Calculated properties

cubic Zr7MnCo12ZnInSn6 (F-43m) | r²SCAN (remark: the magnetic order is undecided) | magnetic moment 0.00 Bohr magnetons per atom
AlHSe (P42/mmc) | r²SCAN | magnetic moment 0.00 Bohr magnetons per atom
CdGe2Se2 (P-3m1) | r2SCAN+rVV10 | magnetic moment 0.00 Bohr magnetons per atom
Zr4Ni4GaGe2As (I-42m) | r²SCAN | magnetic moment 0.00 Bohr magnetons per atom
orthorhombic La2OTe4 (Amm2) | vdW-DF3-opt2 | magnetic moment 0.00 Bohr magnetons per atom
tetragonal Cs2PbSi (I41/a) | r²SCAN | magnetic moment 0.00 Bohr magnetons per atom
monoclinic BiScO4 (P2/c) | r2SCAN+rVV10 | magnetic moment 0.00 Bohr magnetons per atom
orthorhombic Y2VO5 (Pnma) | r²SCAN | magnetic moment 0.00 Bohr magnetons per atom
cubic Pt2HgIn3 (Pn-3m) | r2SCAN+rVV10 | magnetic moment 0.00 Bohr magnetons per atom
MgIr2P2 (P3221) | PBEsol | magnetic moment 0.00 Bohr magnetons per atom
NbSbO4 (Pna21) | r²SCAN | magnetic moment 0.00 Bohr magnetons per atom
OsPtAl2 (P4/mmm) | r²SCAN | magnetic moment 0.00 Bohr magnetons per atom
tetragonal Cu2HgSiTe4 (I-42m) | HSE06+D3 | magnetic moment 0.00 Bohr magnetons per atom
orthorhombic TiB4 (Immm) | PBEsol | magnetic moment 0.00 Bohr magnetons per atom
tetragonal KTiAs (P4/nmm) | r2SCAN+rVV10 (remark: the magnetic order is undecided) | magnetic moment 0.65 Bohr magnetons per atom
monoclinic Cs2AgIn3Te6 (C2/c) | r2SCANh | magnetic moment 0.00 Bohr magnetons per atom
hexagonal LaCd2 (P6/mmm) | r²SCAN (remark: the magnetic order is undecided) | magnetic moment 0.00 Bohr magnetons per atom
orthorhombic ordered K1.5Li0.5MgGeO4 (Pca21) | r2SCAN+rVV10 | magnetic moment 0.00 Bohr magnetons per atom
MgCu4Sn (F-43m) | r²SCAN | magnetic moment 0.00 Bohr magnetons per atom
tetragonal InS4 (I-4) | HSE06 | magnetic moment 0.00 Bohr magnetons per atom
rhombohedral LiSbTeSe (R3m) | r²SCAN | magnetic moment 0.00 Bohr magnetons per atom
CsRb2Ag2GaS4 (P21/c) | r2SCAN+rVV10 | magnetic moment 0.00 Bohr magnetons per atom
monoclinic Mg3W3Si4O10S6F2 (Cm) | r2SCAN+rVV10 | magnetic moment 0.00 Bohr magnetons per atom
tetragonal thorium oxide selenide (P4/nmm) | r2SCAN+rVV10 | magnetic moment 0.00 Bohr magnetons per atom
orthorhombic barium metagermanate | r²SCAN | magnetic moment 0.00 Bohr magnetons per atom
trigonal DyAl2C2 (P-3m1) | r²SCAN (remark: 4f moments left out) | magnetic moment 0.00 Bohr magnetons per atom
Na3Mg6Sc(PO4)6 (R-3c) | r²SCAN | magnetic moment 0.00 Bohr magnetons per atom
Be2SiS4 (Pmn21) | r2SCAN+rVV10 | magnetic moment 0.00 Bohr magnetons per atom
hexagonal HfBeSi (P-6m2) | r2SCAN+rVV10 | magnetic moment 0.00 Bohr magnetons per atom
tetragonal La4Nb4W5O27 (P4/mmm) | r²SCAN | magnetic moment 0.00 Bohr magnetons per atom
Sc14TiS18 (C2/m) | r²SCAN | magnetic moment 0.00 Bohr magnetons per atom
orthorhombic barium hafnium sulfide (Pnma) | r2SCAN+rVV10 | magnetic moment 0.00 Bohr magnetons per atom